At the GGA-PBE level, Sr7Cu4S4 in P-3m1, No. 164 shows a ρ of 3.98 g/cm^3, an energy above the lowest-energy combination of other phases of 22 meV/atom, an energy of cohesion of 3.69 eV/atom and an electronic DOS g(EF) of 0.22 per eV per atom.